## SnGeSSe3 (P21/m, No. 11), +4.5% biaxial strain in the (100) plane
MACE-MPA-0+D3(BJ) (machine-learned potential) results
strain energy: 31.54 meV atom⁻¹
average in-plane stress (tensile positive): 4.324 GPa

## ordered Hg0.2Cd0.8Se (I-4, No. 82)
DFT (LDA) results
mean atomic volume: 27.9 Å3/atom

## NaInGa4Se8 (P-42m), on the lattice of CuInGa4Se8
hybrid DFT (HSE06) results
calculated Eg^dir: 1.851 eV

## TiMo2Ni (R-3m, No. 166)
DFT (PBEsol) results
mean atomic volume: 14.4 Å3/atom

## RbPbP (P63mc, No. 186), on the lattice of RbPbAs
DFT (PBEsol) results
hole effective mass (harmonic mean over directions): 0.506 m₀

## CaMn2P2 (I4/mmm, No. 139), no spin
SOGGA11 results
calculated energy gap: 0.00 eV

## Ti8Co6PdPt (P2/m, No. 10)
DFT (r2SCAN) results
density of electronic states g(E) within roughly 0.4 eV on either side of the Fermi level: 0.863 states/eV per atom
spin polarization near the Fermi level: 26.51 %
G_VRH: 71.17 GPa
Hill-averaged Young's modulus: 186.5 GPa
maximum spin magnetic moment on a single atom: 1.570 μB
Poisson's ratio (Hill): 0.310

## Ni3GeSe4 (Pc)
vdW-DF2 results
density of electronic states g(E) within roughly 0.4 eV on either side of the Fermi level: 0.783 states/eV per atom

## tetragonal molybdenum monoboride
AM05 results
density of electronic states g(E) within roughly 0.2 eV on either side of the Fermi level: 0.333 states/eV per atom

## PF3 (phosphorus(III) fluoride) (P63, No. 173), at 3 GPa
rev-vdW-DF2 results
volume strain εV: -22.93 %

## CoTi3Cu4 (P4mm, No. 99)
hybrid DFT (HSE06) results
density of electronic states g(E) within roughly 0.2 eV on either side of the Fermi level: 0.499 states/eV per atom

## Rh3PtCu3 (R3m, No. 160)
DFT (r2SCAN) results
remark: doubtful: it includes the strain energy of another functional's geometry
E_form: 0.04 eV/atom

## Co5Ag3 (Pmm2, No. 25)
OFR2 results
remark: doubtful: it includes the strain energy of another functional's geometry
E_form: 0.40 eV/atom

## delta′-dititanium nitride (I41/amd, No. 141)
MS-PBEl results
density of electronic states g(E) within roughly 0.2 eV on either side of the Fermi level: 0.434 states/eV per atom

## Mg3Cd3Se4Te2 (P3m1, No. 156)
DFT (r2SCAN) results
lowest ω_opt(Γ) (< 0 if imaginary): 20.16 cm^-1

## YAuOS (Cmme, No. 67)
SevenNet-l3i5 (machine-learned potential) results
remark: without LO-TO splitting
top zone-centre optical mode: 484 cm^-1

## Mo2N (I41/amd), +3.6% shear strain between [110] and [001]
vdW-DF results
density of electronic states g(E) within roughly 0.2 eV on either side of the Fermi level: 0.700 states/eV per atom

## PtIrNiSi3 (Pm, No. 6)
GAM results
remark: doubtful: it includes the strain energy of another functional's geometry
E_form: -0.78 eV/atom

## Rb2TeCl4Br2 (I4/mmm, No. 139), on the lattice of Cs2TeCl4Br2
DFT (r2SCAN) results
calculated energy gap: 2.48 eV

## CoIn2TiO6 (R3)
CHGNet 0.3.0 (machine-learned potential) results
lowest ω_opt(Γ) (< 0 if imaginary): 88.78 cm^-1

## Nb3MoCu2Al6 (P3m1, No. 156), +1.5% shear strain between [11-20] and [0001]
DFT (r2SCAN) results
nearest-neighbor distance averaged over all atoms: 2.585 Å
shortest Mo–neighbor distance in the first coordination shell: 2.817 Å
first-shell Mo bond distance (max.): 3.153 Å

## Zr5Se8Te2 (P3m1)
rev-vdW-DF2 results
mean atomic volume: 26.1 Å3/atom

## MnCo3Al2 (P-3m1, No. 164), +3% uniaxial strain along [0001]
DFT (PBEsol) results
mean atomic volume: 11.4 Å3/atom

## Ga3AlSe2S2 (P3m1)
SevenNet-l3i5+D3(BJ) (machine-learned potential) results
mean atomic volume: 23.2 Å3/atom